Simulation summary

revPBE gives hafnium oxide (space group #137) an energy per atom referenced to the Pbca structure of 48.61 meV atom⁻¹. Buckingham (force field) gives titanium dioxide(B) an energy per atom referenced to the Pbca structure of 95.04 meV atom⁻¹. LDA gives silver(II) fluoride (space group #225) (remark: doubtful: it includes the strain energy of another functional's geometry) an energy per atom referenced to the Pbca structure of 124.1 meV atom⁻¹. LAK gives CdAs (space group #186) (remark: doubtful: it includes the strain energy of another functional's geometry) an energy per atom referenced to the Pbca structure of 305.8 meV atom⁻¹. PET-OMat-S (machine-learned potential) gives h-tungsten trioxide (space group #191) (remark: doubtful) an energy per atom referenced to the Pbca structure of 2.96 meV atom⁻¹.